DFT results

BaSrTi$_{2}$O$_{6}$ (P4/mmm); PBE0; calculated band gap: 3.97 eV; vs measured: Ba0.5Sr0.5TiO3 (alloy, Pm-3m): optical gap 3.05 eV (film, spin-coated at 5500 rpm on Si, annealed at 850 C, Tauc plot from reflectance)
MgCl2 (P42/mnm), +2% biaxial strain in the (001) plane; PBEsol+D3; electron effective mass: 0.37 electron masses